Computed values

- Cu2InBSe4 (I-4): r2SCAN+SOC direction-averaged hole mass m_h (harmonic mean) 0.284 m_e
- Mg2Cd2ZnTe5 (R3m): HLE17 direction-averaged hole mass m_h (harmonic mean) 0.388 m_e
- Mg5 N2 Sb2 Sr1 (No. 139): DFT (r2SCAN) direction-averaged hole mass m_h (harmonic mean) 0.167 m_e, highest phonon frequency at q = 0 for the cell used in the calculation 493.1 cm^-1
- Ac1 Cs1 O2 (No. 194): LDA (VWN) (remark: doubtful) direction-averaged hole mass m_h (harmonic mean) 2.021 m_e
- Li2BaTe2 (P-3m1): r2SCAN+D3(BJ) direction-averaged hole mass m_h (harmonic mean) 0.465 m_e
- NiAl2S4 (C2/m): rVV10 direction-averaged hole mass m_h (harmonic mean) 1.062 m_e, VRH shear modulus G 23.99 GPa, VRH-averaged elastic modulus E 61.26 GPa, highest phonon frequency at q = 0 for the cell used in the calculation 545.0 cm^-1, highest spin moment of any atom 1.256 μ_B, polycrystalline Poisson's ratio ν (Hill average) 0.277
- Cd2 Mg3 S6 Zn1 (No. 115): DFT (r2SCAN) direction-averaged hole mass m_h (harmonic mean) 0.590 m_e
- Be1 Mg4 Se5 (No. 82): PBEsol+D3(BJ) direction-averaged hole mass m_h (harmonic mean) 0.436 m_e